Calculated properties

r2SCAN+rVV10 run on Co5Ni6Cu (space group Cmmm), Fe substituting for Co (site 2 of 3), 1 in 15 finished: density of states within about 0.4 eV of the Fermi level = 0.807 states/eV per atom, spin polarisation near the Fermi level = -67.57 %, net spin moment of the cell = 41.48 μB, largest spin moment on one atom = 3.051 μB
r2SCAN meta-GGA run on VCuGa2 (space group P4/mmm, no. 123), neutral interstitial C, simulation box of 32 atoms finished: density of states within about 0.4 eV of the Fermi level = 0.380 states/eV per atom
HSE12 run on CaRuCoSi2 (space group I-4m2, no. 119), neutral Co self-interstitial, simulation box of 25 atoms finished: density of states within about 0.4 eV of the Fermi level = 0.328 states/eV per atom
HSE06 hybrid DFT run on V3P (space group I-4, no. 82) finished: density of states within about 0.4 eV of the Fermi level = 0.505 states/eV per atom
r2SCAN meta-GGA run on TiV3 (space group Fm-3m, no. 225), Mg atom occupying a Ti lattice site, substituted fraction x = 1/8 finished: density of states within about 0.4 eV of the Fermi level = 1.614 states/eV per atom
PBEsol+D3(BJ) run on BaAg3In4 (space group P4/mmm, no. 123), Al atom occupying an In lattice site, doped with 25% aluminum finished: density of states within about 0.4 eV of the Fermi level = 0.444 states/eV per atom
HSE06 hybrid DFT run on In5Se8 (space group I-4m2, no. 119), Sc atom occupying an In lattice site (6-fold site), substituted fraction x = 1/10 (remark: doubtful: the average over energy may be far from the value at the Fermi level itself, and can even change the other way) finished: density of states within about 0.4 eV of the Fermi level = 0.607 states/eV per atom
v2-sregTM run on Mn6BGe2 (space group P-62m, no. 189), neutral Mn vacancy (14-fold site), simulation box of 27 atoms finished: density of states within about 0.4 eV of the Fermi level = 0.766 states/eV per atom, spin polarisation near the Fermi level = -9.58 %, net spin moment of the cell = 48.34 μB, largest spin moment on one atom = 3.140 μB
HSE06 hybrid DFT run on MgLaY (space group I4mm, no. 107), Ca atom occupying a Mg lattice site, substituted fraction x = 1/9 finished: density of states within about 0.4 eV of the Fermi level = 0.962 states/eV per atom
r2SCAN+rVV10 run on Ti6PdSn (space group Pm-3, no. 200) finished: density of states within about 0.4 eV of the Fermi level = 1.103 states/eV per atom
optB88-vdW run on SrMgZnGe2 (space group I-4m2, no. 119), neutral antisite Ge on the Zn sublattice, simulation box of 25 atoms finished: density of states within about 0.4 eV of the Fermi level = 0.350 states/eV per atom
r2SCAN meta-GGA run on Pd2Au8InSn (space group P-1) finished: density of states within about 0.4 eV of the Fermi level = 0.304 states/eV per atom, energy of mixing from PdAu4In and PdAu4Sn in the C2/m structure = -0.981 meV/atom